orthorhombic perovskite NdTiO<sub>3</sub>, (100) face, outermost layer 2 O, subsurface Nd by r²SCAN+U -> E<sub>surf</sub> 1.33 J m-2
Zn4(P2S6)3 in C2/m, (001) surface, ending in 3 S over 2 S by r²SCAN+rVV10 -> E<sub>surf</sub> 0.13 J m-2
CdIn2SnAs4 in I-42m, (101) surface, ending in half a plane of Cd over As by r²SCAN+rVV10 -> E<sub>surf</sub> 0.84 J m-2
FeB-type HfSi in No. 62, (100) face, outermost layer Hf, subsurface Si by r2SCAN meta-GGA -> E<sub>surf</sub> 2.61 J m-2
perovskite KNiF<sub>3</sub>, (210) face, outermost layer half a plane of KF, subsurface NiF<sub>2</sub> by r²SCAN+U -> E<sub>surf</sub> 0.86 J m-2
InGa7O12 in P-1, (01-1) surface, ending in 4 Ga over O by r2SCAN meta-GGA -> E<sub>surf</sub> 1.06 J m-2
L1₂-ordered Pt<sub>3</sub>Ag, (110) face, outermost layer half a plane of Pt, subsurface PtAg by r2SCAN meta-GGA -> E<sub>surf</sub> 1.62 J m-2
Chevrel-phase Mo<sub>3</sub>Se<sub>4</sub>, (01-12) face, outermost layer Se, subsurface Se and Mo by r2SCAN meta-GGA -> E<sub>surf</sub> 0.42 J m-2
Mg<sub>3</sub>WO<sub>6</sub> in No. 148, (01-12) face, outermost layer MgO<sub>2</sub>, subsurface Mg by r2SCAN meta-GGA -> E<sub>surf</sub> 1.17 J m-2
alpha-CuNb<sub>2</sub>O<sub>6</sub>, (010) face, outermost layer half a plane of Cu, subsurface O, O, Nb, O, O, Nb, O, O, Cu and O by r2SCAN meta-GGA -> E<sub>surf</sub> 1.02 J m-2
PdHfF<sub>6</sub> in No. 225, (100) face, outermost layer F, subsurface PdHfF<sub>4</sub> by r2SCAN meta-GGA -> E<sub>surf</sub> 0.37 J m-2
MnAlGe in Pnma, (001) surface, ending in Al over Ge by r2SCAN meta-GGA -> E<sub>surf</sub> 1.06 J m-2